We ran r2SCAN+U on ScWO₄ (scandium tungsten oxide) in #65 and found that its crystal density is 6.93 g/cc and its decomposition energy (negative if stable) is -14 meV/atom.
When Nd3AgSiS7 in P63 is calculated with r2SCAN+rVV10, the maximum thickness-extensional electromechanical coupling k_t² is 1.6 %, the maximum longitudinal piezoelectric strain coefficient is 7.5 pC/N, the highest longitudinal piezoelectric stress constant is 0.52 C/m2, the largest thin-film transverse piezoelectric coefficient e31,f is 0.55 C/m2, the piezoelectric voltage coefficient g_33 along the direction of its maximum is 55.1 mV m/N and the maximum energy harvesting figure of merit e31,f²/ε is 2.3 GPa.
We ran r²SCAN on LiCuHfS₃ (lithium copper hafnium sulfide) in #36 and found that its calculated E_g^dir is 0.96 eV.
We ran HSE06 on buetschliite (K₂Ca(CO₃)₂) and found that its high-frequency dielectric constant ε_∞ is 2.36, its lowest optical phonon frequency ω_opt(Γ) is 61 cm^-1, its highest Γ-point phonon frequency including LO–TO splitting is 1597 cm^-1 and its reciprocal effective permittivity for polarons (1/ε∞ − 1/ε0) is 0.280.
We ran r2SCAN+rVV10 on K₂AgAuI₄ (potassium silver gold iodide) in #42 and found that its magnetization M is 0.00 Bohr magnetons per atom.
We ran optB86b-vdW on Ba2LaP2 in P-3m1 and found that its crystal density is 4.11 g/cc, its decomposition energy (negative if stable) is 49 meV/atom and its DOS at the Fermi level is 0.50 per eV per atom.
We ran r2SCAN+rVV10, for the best-conducting or the mean polarisation on NiTe (nickel telluride) in #216 and found that its energy of the lowest-lying plasmon mode for the most conducting or the mean polarization is 3.06 eV.
When Ti₃Re₃BeSi₂ (titanium rhenium beryllium silicide) in #189 is calculated with PBEsol with the coupling to phonons, the γ is 16.06 mJ/(mol K²).